Q: What does LAK give for B2 MnRh?
A: The magnetic moment is 2.14 μB/atom.

Q: What does PBE+U give for AgNiVF<sub>6</sub> in P321, trigonal?
A: The magnetic moment is 0.44 μB/atom.

Task: estimate the PBE result for Y<sub>6</sub>CoBr<sub>10</sub> in P-1, triclinic (-1% uniaxial strain along [100]) (remark: doubtful: the cells may differ in a second way, such as a distortion that only some of them made, so their differences needn't come from the stated change).
Answer: magnetic moment 0.04 μB/atom

Task: estimate the PBEsol result for Li2IrO3 in C2/m.
Answer: magnetic moment 0.17 μB/atom

Task: estimate the PBE+U result for Rb3NiO3 in P21/c.
Answer: magnetic moment 0.00 μB/atom

Task: estimate the LDA+U result for ZnMnO<sub>2</sub> in C2/m, monoclinic.
Answer: magnetic moment 0.00 μB/atom

Task: estimate the r²SCAN result for CrGe<sub>9</sub>O<sub>20</sub> in C2/m, monoclinic.
Answer: magnetic moment 0.07 μB/atom

Q: What does PBEsol give for SrEu<sub>3</sub>O<sub>4</sub> in Pm-3m, cubic?
A: The magnetic moment is 2.61 μB/atom.

Q: What does PBEsol give for Mn<sub>3</sub>CoB<sub>4</sub> in Pm, monoclinic?
A: The magnetic moment is 0.70 μB/atom.

Q: What does PBE give for Ag<sub>2</sub>MnSnS<sub>4</sub> in I-42m, tetragonal?
A: The magnetic moment is 0.62 μB/atom.

Q: What does revPBE give for ScVAs<sub>2</sub> in R-3m, rhombohedral (+1.6% biaxial strain in the (0001) plane)?
A: The magnetic moment is 0.44 μB/atom.

Q: What does r²SCAN give for Ca<sub>3</sub>FeNiO<sub>6</sub> in R-3c, rhombohedral?
A: The magnetic moment is 0.36 μB/atom.

Task: estimate the PW91 result for Fe<sub>3</sub>CoPt<sub>3</sub>Ni<sub>5</sub> in Pmm2, orthorhombic (+1% biaxial strain in the (001) plane).
Answer: magnetic moment 1.21 μB/atom

Q: What does vdW-DF-cx give for La<sub>2</sub>FeAlO<sub>6</sub> in R-3, rhombohedral (+3% biaxial strain in the (0001) plane, other dimensions held)?
A: The magnetic moment is 0.50 μB/atom.

Q: What does PBE+U give for LiMnSbO<sub>4</sub> in P4<sub>3</sub>22, tetragonal?
A: The magnetic moment is 0.00 μB/atom.

Q: What does WC give for EuYN<sub>2</sub> in P-6m2, hexagonal (at 5 GPa)?
A: The magnetic moment is 1.50 μB/atom.

As measured, unstrained IrMnSb (C1_b half-Heusler, F-43m) has a saturation moment per atom of 1.27 μB.
Task: estimate the rSCAN result for half-Heusler IrMnSb in F-43m, cubic (+2.25% biaxial strain in the (111) plane).
Answer: magnetic moment 1.12 μB/atom

Q: What does rev-vdW-DF2 give for trigonal ordered ReSe0.5Te1.5 in P3m1 (in the W2SeTe3 lattice)?
A: The magnetic moment is 0.07 μB/atom.

Q: What does PBE+U give for Sr3CoVO7 in Aea2?
A: The magnetic moment is 0.00 μB/atom.

Measurements on CoNi (Fm-3m) find a saturation moment per atom of 1.2 μB (extrapolated to 0 K and infinite field, magnetic induction).
Q: What does BLYP give for CoNi in R-3m, rhombohedral?
A: The magnetic moment is 1.12 μB/atom.

Q: What does PBE give for HfZrVTe6 in P3m1 (+4.5% uniaxial strain along [1-100], other dimensions held)?
A: The magnetic moment is 0.15 μB/atom.

Task: estimate the PBE result for TiBiSc2O6 in R3.
Answer: magnetic moment 0.08 μB/atom

Q: What does PBE give for HfCoNiSi<sub>2</sub> in I-4m2, tetragonal (+3.6% biaxial strain in the (110) plane)?
A: The magnetic moment is 0.10 μB/atom.

Task: estimate the r²SCAN result for Mn4InAlC2 in P-6m2.
Answer: magnetic moment 1.22 μB/atom

Task: estimate the revPBE result for SrZrFe<sub>4</sub> in F-43m, cubic (at 12 GPa).
Answer: magnetic moment 0.98 μB/atom

Q: What does PBE give for trigonal ReMo3S5Se3 in P3m1 (under biaxial strain of +1.6% in the (0001) plane)?
A: The magnetic moment is 0.04 μB/atom.

Q: What does PBE give for PtCo3SiS2 in R-3m (at 10 GPa)?
A: The magnetic moment is 0.31 μB/atom.

Q: What does PBEsol give for Pb<sub>2</sub>FeTaO<sub>6</sub> in P4/mmm, tetragonal (+3.6% shear strain between [110] and [001]) (remark: not the ground state)?
A: The magnetic moment is 0.38 μB/atom.

Task: estimate the LDA (VWN) result for MoReTe<sub>4</sub> in P-6m2, hexagonal.
Answer: magnetic moment 0.00 μB/atom

Q: What does HSE06 give for SiZrCrN<sub>3</sub> in P3m1, trigonal?
A: The magnetic moment is 0.00 μB/atom.

Q: What does PBE+U give for SrPb2V6O18 in R3m?
A: The magnetic moment is 0.00 μB/atom.

Task: estimate the PBEsol result for Mn<sub>2</sub>PtGa in Pmmm, orthorhombic (+2% uniaxial strain along [010], other dimensions held).
Answer: magnetic moment 0.00 μB/atom